Calculated properties

Ag4In5 (space group C2/m) by PET-OMat-S (machine-learned potential) → lowest optical phonon at the zone centre (negative if imaginary) 17.65 cm⁻¹
MnCo3Al2 (space group P4/mmm) by r2SCAN meta-GGA → lowest optical phonon at the zone centre (negative if imaginary) 159.9 cm⁻¹
VRuRhZn (space group F-43m) by MACE-MPA-0 (machine-learned potential) → lowest optical phonon at the zone centre (negative if imaginary) 160.1 cm⁻¹
TaWMo2 (space group Imm2) by GGA-PBEsol → lowest optical phonon at the zone centre (negative if imaginary) 150.2 cm⁻¹
Pt5Ge (space group C2/m) by PET-MAD-S 1.6 (machine-learned potential) → lowest optical phonon at the zone centre (negative if imaginary) 45.85 cm⁻¹
Ag3Cu7 (space group Pmmm) by GGA-PBEsol → lowest optical phonon at the zone centre (negative if imaginary) 58.12 cm⁻¹
TaMnTe2 (space group P21/c) by r²SCAN+D3(BJ) → lowest optical phonon at the zone centre (negative if imaginary) 66.92 cm⁻¹
IrCoGe2 (space group P4/mmm) by GGA-PBEsol → lowest optical phonon at the zone centre (negative if imaginary) 62.03 cm⁻¹
MgHf5N6 (space group C2/m) by GGA-PBEsol → lowest optical phonon at the zone centre (negative if imaginary) 126.6 cm⁻¹
ordered Cd0.75Zn0.25S0.25Te0.75 (space group R3m) by MACE-MPA-0 (machine-learned potential) → lowest optical phonon at the zone centre (negative if imaginary) 24.77 cm⁻¹
Ag8In (space group I4/mmm) by GGA-PBEsol → lowest optical phonon at the zone centre (negative if imaginary) 86.30 cm⁻¹
MoNi8 (space group I4/mmm) by GGA-PBEsol → lowest optical phonon at the zone centre (negative if imaginary) 169.7 cm⁻¹
Ca5Ag (space group C2/m) by PET-MAD-S 1.6 (machine-learned potential) → lowest optical phonon at the zone centre (negative if imaginary) 37.39 cm⁻¹
PdAgZnIn (space group F-43m) by GAM → lowest optical phonon at the zone centre (negative if imaginary) 116.6 cm⁻¹
FeTi2Si2 (space group P4/mbm) by MACE-MPA-0 (machine-learned potential) → lowest optical phonon at the zone centre (negative if imaginary) 72.29 cm⁻¹
HgZnSe2 (space group Pna21) by MACE-MPA-0 (machine-learned potential) → lowest optical phonon at the zone centre (negative if imaginary) 27.00 cm⁻¹